First-principles data

Calculations on interstitial F at the coincidence interface of Si-terminated NiSi2(111) with O-terminated α-quartz SiO2(0001) (one solute atom per 0.88 nm², matched at 7:4 surface cells, rotated by 19.1°, SiO2 strained by 2.4% and 2.4%) with r2SCAN (remark: not checked against measurements; an idealized interface, with no sites tried inside the SiO2; the partner has distorted; the conductor would break within itself first; the bare oxygen-rich face may have a lower form) yield an E$_{FS}$^seg, bulk NiSi$_{2}$ interstitial site to NiSi$_{2}$ fracture surface (negative if bound) of -4.19 eV. With r²SCAN ΔSCF on r²SCAN+rVV10 geometries, we obtain for a C atom (in CH2Zn; bonded to 2 H and Zn) of the adsorbed product of the step O-ZnMe* + H → O-Zn(CH2)* + H2 (earlier: ZnMe2 binds at O-H and loses Me as CH4) on (101)-oriented α-cristobalite SiO$_{2}$ with a single-silanol surface concentration of 4.9 × 10¹⁴ cm⁻² (adsorbed at a surface density of 0.61 × 10¹⁴ per cm²) (remark: its lab check passed, but had no case like this; the product may have lower forms; less sure, as electrons probably drifted into a level that the hole pulls down; about the mean of a spin-split line) a C 1s core ionization energy (relative to the vacuum level of the surface with no adsorbate, calibrated using one experimental peak) of 290.10 eV.